When Ag2AuZr (I-4m2) is calculated with DFT-PBEsol, the formation energy per atom is -0.3 eV/atom.